compound	space group	case	method	ionization potential [eV]
ZnPSeS2	C2/m	atomically thin sheet, 1-layer	HISS+SOC	6.86
CaB2C2	I4/mcm	(1 0 0) slab, t_film = 8.0 Å	PBEsol	5.17